| Compound | Space group | Case | Functional | Remark | Result |
|---|---|---|---|---|---|
| wurtzite GaN | P63mc | Fe on Ga's site next to Si on Ga's site, charge 0, C1 symmetry, local vibrational mode: the 2nd highest of 8, mainly a stretch of N-Si | PBEsol at r²SCAN's lattice | may lie within the host's longitudinal optical band | mode frequency (harmonic) 747 cm⁻¹ |
| amorphous SiO2 with surface densities of 2.1 OSi(CH3)3 and 2.1 OH per nm² | - | C atom (in C5H9N2, which has no bond to the surface; bonded to H and 2 N) of reacted 1,3-dimethylimidazol-2-ylidene (turned into C5H9N2 (with H from the slab, with no bond to the surface)), coverage 0.69 per nm² | r²SCAN ΔSCF on r²SCAN+rVV10 geometries | not checked against measurements; one small patch, and a learned potential made the glass; the surface is metastable, as it has a lower form; other products may be lower | core-level C 1s binding-energy shift relative to C bonded to 2 N in gaseous IMe 2.23 eV; initial-state part of the C 1s shift (relative to C bonded to 2 N in gaseous IMe) 3.00 eV; final-state (screening) part of the C 1s shift (relative to C bonded to 2 N in gaseous IMe) -0.77 eV |
| gas-phase proton-transfer reaction MoF6 + PH3 → Mo(PH2)F5 + HF | - | - | transition-state theory with Eckart tunneling on ωB97M-V//ωB97X-D3(BJ) | this method missed its lab check on rates | log₁₀ of the rate coefficient in cm³ molecule⁻¹ s⁻¹ at 100 °C in the high-pressure limit -31.5; log₁₀ of the rate coefficient in cm³ molecule⁻¹ s⁻¹ at 200 °C in the high-pressure limit -27.7; log₁₀ of the rate coefficient in cm³ molecule⁻¹ s⁻¹ at 300 °C in the high-pressure limit -25.1; log₁₀ of the rate coefficient in cm³ molecule⁻¹ s⁻¹ at 400 °C in the high-pressure limit -23.2 |
| ZrCp(NMe2)3 adsorbed on bare bixbyite Y2O3(111) | - | coverage 0.52 per nm², intact | RPBE-D3//r²SCAN+rVV10 | not checked against measurements | adsorption energy (negative if bound) -2.42 eV |
| zinc-blende CdTe | F-43m | Sb on Cd's site, net spin 1 μB at charge +2 and 0 μB at charge +1 | DFT-r2SCAN | one charge would lose its carrier to a band; such values missed their lab check | lattice relaxation energy in charge state +2, starting from the relaxed structure of charge state +1 0.16 eV; S (q = +2, from the q = +1 geometry) 12; energy of the effective phonon mode at charge +2, 1D configuration coordinate for the +2/+1 transition 12 meV; lattice relaxation energy in charge state +1, starting from the relaxed structure of charge state +2 0.20 eV; S (q = +1, from the q = +2 geometry) 15; energy of the effective phonon mode at charge +1, 1D configuration coordinate for the +2/+1 transition 13 meV |
| monoclinic ZrO2 | P2_1/c, #14 | Zn_Zr, net spin 1 μB at charge -1 and 0 μB at charge -2 | DFT-HSE06 | one charge is never the lowest (negative U); the host also self-traps holes; such energies were too low in their lab check | vertical photoionisation energy for hole release from charge state -1 2.53 eV |
| amorphous oxide of In and Ga in the atomic ratio 1:5 | - | Ga atom (bonded to 4 O; 2.40 Å from the defect) at interstitial H (charge +1; as a hydroxyl; nearest metals Ga at 2.4 Å, Ga at 2.5 Å, In at 2.5 Å, Ga at 2.7 Å and Ga at 3.3 Å) | DFT-r2SCAN | such values missed their lab check; a learned potential made the glass | NQCC C_Q for Ga-71 17.1 MHz; electric-field-gradient (EFG) asymmetry η 0.14 |
| rutile SnO2 | P42/mnm | Ga on Sn's site next to interstitial H, charge 0, Cs symmetry, atom: the defect's H, with 1 O as neighbours | DFT-r2SCAN | - | highest single-atom vibrational wavenumber with all other atoms frozen 3348 cm⁻¹; Einstein wavenumber along the intermediate principal axis (all other atoms fixed) 1051 cm⁻¹; ν̃_E (softest axis, all other atoms fixed) 840 cm⁻¹ |
| hydroxylated α-Al2O3(0001), with 15.3 bridging OH per nm² | - | band of the Mo-F stretch of F bonded to Mo (mixed with the Al-O stretch of OH bonded to two Al; the lower in wavenumber of 2 such; one mode per cell) at the reacting site before the step O-H* + O-MoF5* → (O)2MoF4* + HF (earlier: MoF6 binds at O-H and loses F as HF), 1.4 nm² cell | r²SCAN+rVV10 | - | avg. bond length (stretching bonds) 1.892 Å; bond-projected interatomic force constant in Cartesian coordinates 17.8 eV/Å² |
| an N vacancy near the interface of SiO2 on the polar faces of GaN | - | 0.7 Å into the GaN from interface 2, the N face, (000-1), of GaN against SiO2, at a site bonded to 3 Ga + 1 Si | DFT-HSE06 | one site in one model; shallow levels aren't counted; the defect moves or rebonds away from this site; includes a wider rearrangement of the stack | equilibrium charge state with E_F = E_VBM of GaN 3 e; thermodynamically stable charge state at E_F = E_CBM in GaN 1 e |
| monoclinic HfO2 | - | Sc_Hf-Nb_Hf complex, charge -1, spin 1/2, about C1 symmetry, nucleus: Sc with 7 O at 2.06 to 2.31 Å, part of the defect, 3.85 Å from the atom with the most spin | DFT-HSE06 | transition-metal guests' couplings missed their lab check | scandium-45 isotropic hyperfine constant 3.71 MHz; axial anisotropic part b of the scandium-45 hyperfine tensor (A∥ = a + 2b) 0.74 MHz |
| dissociation step *Hf(NH3)F2 → *HfF2 + *NH3 on the (100) facet of HfN terminated by both Hf and N | - | - | harmonic transition-state theory on r²SCAN+rVV10//rev-vdW-DF2 | the same calculation in rev-vdW-DF2 missed its lab check on barriers | log10 of the forward rate constant in s⁻¹ at 200 °C 2.2; log10 of the forward rate constant in s⁻¹ at 300 °C 4.1; log10 of the forward rate constant in s⁻¹ at 400 °C 5.4; log₁₀(k_−1/s⁻¹), reverse step, per site with θ = 1 for each reacting adsorbate, T = 300 °C 5.3 |
| intermediate of the gas-phase ligand exchange Ta(N(CH3)2)5 + BH3 → TaH(N(CH3)2)4 + BH2N(CH3)2 | - | singlet, with both the old and the new bonds | r²SCAN-D4//ωB97X-D3(BJ) | not checked against measurements | ΔH(298 K) relative to separated reactants -174.7 kJ mol⁻¹ |
| amorphous In3GaZn2O8 with an amorphous Al2O3 overlayer | - | In atom (bonded to 6 O at 1.99 to 2.46 Å; 3.6 Å from the defect's centre; 6.6 Å into the amorphous In3GaZn2O8 from the other interface) at an O vacancy (charge +2; 6.8 Å into the amorphous In3GaZn2O8 from the interface) in a stack | PBEsol ΔSCF on HSE06 geometries | atoms' shifts narrowly missed their lab check; one small model of the interface; includes a wider rearrangement of the stack; an unsure alignment | change in the same atom's In 3d binding energy on introducing the defect 0.13 eV; initial-state component of the In 3d CLS vs. the same atom in the defect-free cell 0.14 eV; final-state contribution to the In 3d core-level shift relative to the same atom without the defect -0.01 eV |
| antipolar orthorhombic (Pbca) ZrO2 with Ga on 12.5% of the cation sites and compensating vacancies on 3.12% of the O sites | - | clamped to the polar phase's (001) plane at -2% biaxial strain, in its own lowest orientation, one quasi-random Zr28Ga4O62 cell | DFT-r2SCAN | not checked against measurements | energy with respect to the monoclinic-phase film 43.5 meV per formula unit |
| vacuum-separated ZrO2 (100) slab containing 6 cation planes and constructed from the non-centrosymmetric orthorhombic structure (space group Pca2_1) | - | polar axis c, 1×2 cell, bare, doped with 1 Ca for Zr and 1 O vacancy per 51 Å² cell, dopants in the second cation layer | r²SCAN on r²SCAN+rVV10 geometries | the same calculation in r2SCAN+rVV10 missed its lab check; the doped film is only metastable with the dopants in the middle; includes a rearrangement of a face with the dopants in the middle | Ca segregation energy from the middle of the slab, negative values favourable -0.340 eV per Ca |
| amorphous In-Ga-Zn oxide (In:Ga:Zn = 2:1:3) | - | O atom (bonded to 2 In and 2 Zn at 2.01 to 2.13 Å), defect-free, quenched sample 7 | LAK on r²SCAN geometries | such values missed their lab check; a learned potential made the glass; the sign means little, as η is near 1 | ¹⁷O quadrupolar coupling constant C_Q 0.88 MHz |
| amorphous In-Zn oxide (In:Zn = 1:1) | - | metal atom (of those within 4 Å) whose 1s level changes most at interstitial H (charge +1) | LAK ΔSCF on r²SCAN geometries | not checked against measurements; a learned potential made the glass; some sites include a lasting rearrangement of the glass | In 3d binding energy shift scatter (1σ, 14 sites where the selected atom is In) 0.15 eV |
| hydroxylated β-Ga2O3(010), with 5.8 terminal OH and 5.8 bridging OH per nm² | - | C atom (in C11H25HfN3; bonded to H, 2 C and Hf; one of 5 alike) of reacted HfCp(NMe2)3 (turned into C11H25HfN3 (with H2 from the slab, on O)), coverage 0.73 per nm² | HSE06 ΔSCF on r²SCAN+rVV10 geometries | not checked against measurements; other products may be lower | carbon 1s core-electron binding energy shift (ΔCEBE) relative to C bonded to H, 2 C and Hf in tris(dimethylamino)cyclopentadienyl hafnium vapor 0.07 eV |
| w-AlN | - | S_N-Ca_Al complex, in its lowest form at each charge | DFT-HSE06 | the pair may not be bound; not checked against measurements | algebraically smallest eigenvalue of P_ij, the elastic dipole tensor, in the +2 charge state with E_F at the valence-band edge (positive if the crystal expands) 27.9 eV; elastic dipole tensor, middle principal component, q = +2, E_F at VBM, positive if the defect expands the lattice 28.1 eV; largest principal value of the elastic dipole tensor in charge state +2 with the Fermi level at the VBM (positive for lattice expansion) 38.8 eV |
| cubic Mo | Im-3m, #229 | Mo-site Ar at an edge dislocation with b ∥ ⟨100⟩, Burgers vector ⟨100⟩, line along ⟨011⟩, glide plane (011), one defect per 8.9 Å of line | RPBE on PBEsol geometries | the same calculation in r2SCAN missed its lab check in other metals | defect–dislocation interaction energy, with attraction counted as positive 3.30 eV |
| adsorbed Fe cluster of size n = 2 on Si(111) whose top Si atoms each carry one H | - | lowest form found, including any reaction with the surface | r²SCAN+rVV10 | this method missed its lab check; an atom lies within the surface; the lowest form lies wholly beneath the top layer; it reacts with the surface, and a lower structure may well be missing | energy released per atom when isolated adatoms aggregate into the cluster (positive if exothermic) 0.08 eV; energy per metal atom referenced to the bulk phase of the metal 1.60 eV; average binding energy per atom of the supported cluster, free-atom reference (positive = bound) 3.29 eV |
| gas-phase dissociative electron attachment e⁻ + Sc(NH2)(OiPr)2 → Sc(OiPr)2⁻ + NH2 | - | - | ωB97M-V//ωB97X-D3(BJ) | not checked against measurements | minimum energy thermochemically required for the reaction at 0 K 3.56 eV |
| ZrN(100) surface carrying 14.3 adsorbed chlorine atoms per nm², with no adsorbates beforehand | - | reaction 1/2 Cl2(g) → Cl(surface), 0.84 nm² cell | r²SCAN+rVV10 | not checked against measurements; a rebuilt layer, which a real surface needn't reach; its electronic state is in doubt; the slab may be too thin; this coverage is unstable against its neighbours, or a lower structure was missed | coverage-averaged reaction energy, 0 → this coverage -2.47 eV; average reaction energy from 9.5 per nm² to this coverage -1.49 eV |
| parallel bilayer of CdI2-type ZnCl2 on HfS2 sliding from AbC AbC to AbC BcA stacking | - | sites lettered from the bottom, anions in capitals, strained to a common lattice | optB86b-vdW | not checked against measurements | lattice constant 3.585 Å; change in electrostatic potential difference across the slab (vacuum above minus vacuum below) -29.6 mV; out-of-plane 2D switchable polarisation (magnitude of ΔP_z/2) 0.131 pC/m; interlayer shear strength τ_s out of AbC AbC stacking 318 MPa |
| bixbyite In2O3 | Ia-3 | As on O's site, charge +2, spin 1/2, about C1 symmetry, nucleus: O with 1 As at 1.79 Å and 2 In at 2.23 to 2.24 Å, 1.79 Å from the atom with the most spin | DFT-HSE06 | this charge is never the stable one | smallest-magnitude principal value of the ¹⁷O hyperfine tensor 4.59 MHz; ¹⁷O HFC principal value A_ii (second largest in magnitude) 7.26 MHz; oxygen-17 hyperfine interaction tensor eigenvalue farthest from zero -39.1 MHz; core-polarization contribution to the ¹⁷O isotropic hyperfine coupling constant 11.2 MHz |
| amorphous 3:1:1 indium-gallium-zinc oxide | - | O atom (bonded to 4 In; 3.23 Å from the defect) at an O vacancy with one H 2.9 Å away (charge -1; as H on metal; the missing O was bonded to 2 In, 1 Ga and 1 Zn; the metals nearest to the vacant site are In at 1.4 Å, Ga at 1.7 Å, In at 2.5 Å, Zn at 2.5 Å and In at 3.6 Å) | LAK on r²SCAN geometries | such values missed their lab check; a learned potential made the glass; metals trap two of the electrons, and in HSE06 such forms are almost never as stable as charge +1 | ¹⁷O quadrupolar coupling constant C_Q 4.54 MHz |
| BAs | F-43m | under a constant hydrostatic pressure of 8 GPa, in shear on (111) along [11-2], other stresses relaxed, stress and strain counted from the hydrostatic state | DFT-r2SCAN | - | d(B–As) of the most stretched bond at shear strain γ = 38.5% 2.142 Å; d(B–As) of the most stretched bond at shear strain γ = 42% 2.156 Å; d(B–As) of the most stretched bond at shear strain γ = 45.5% 2.174 Å; d(B–As) of the most stretched bond at shear strain γ = 49% 2.195 Å; d(B–As) of the most stretched bond at shear strain γ = 52.5% 2.218 Å; d(B–As) of the most stretched bond at shear strain γ = 56% 2.239 Å |
| orthorhombic PtSi | Pnma, #62 | mode I cleavage on (100), MnP-type structure, axes b < a < c, cut between atomic planes 0.81 Å apart, with Si outermost on both sides | RPBE on rescaled r²SCAN geometries | not checked against measurements; in r2SCAN the structure is unstable, or nearly so, even before it's strained | ideal work of separation to form two surfaces relaxed with (1×1) periodicity 2.51 J m-2; rigid decohesion energy (sum over both surfaces, no relaxation) 2.89 J m-2 |
| bilayer of BiTeI (Te-Bi-I from the bottom) on BiTeI (I-Bi-Te from the bottom) with its upper layer shifted 1/6 of the cell's long diagonal from AcB BaC stacking | - | sites lettered from the bottom, anions in capitals, AcB CbA is at 1/3 | r²SCAN+rVV10 | not checked against measurements | energy above the AcB CbA stacking 60.65 meV per unit cell; vdW gap d_vdW (atomic plane to atomic plane) 3.769 Å |
| hexagonal TaN | P-6m2, #187 | free-standing (0001) slab, 0.72 nm thick,, 5 atomic layers, both faces Ta-terminated, with 6.7 F atoms/nm² adsorbed in an ordered layer on the top face | PBEsol on rescaled r²SCAN geometries | this method missed its lab check on elements' work functions | mean work function φ (upper and lower surfaces) 4.82 eV |
| SiHCl3(ads) → SiHCl2(ads) + Cl(ads) on Mo3Si(110) (Si termination, Si precoverage 8.9 nm⁻²) | - | 1.35 nm² cell | harmonic transition-state theory on r²SCAN+rVV10//rev-vdW-DF2 | the same calculation in rev-vdW-DF2 missed its lab check on clean surfaces' barriers | log10 of the forward rate constant in s⁻¹ at 200 °C 4.0; log10 of the forward rate constant in s⁻¹ at 300 °C 5.3; log10 of the forward rate constant in s⁻¹ at 400 °C 6.3; log₁₀(k_−1/s⁻¹), reverse step, per site with θ = 1 for each reacting adsorbate, T = 300 °C -3.6; log10 of the reaction probability per incident gas molecule at 300 °C -6.8 |